DFT results

[rev-vdW-DF2] trigonal Sc₂Ge₂S₅ in P-3m1, nanosheet, 2 ML: theoretical band gap = 0.99 eV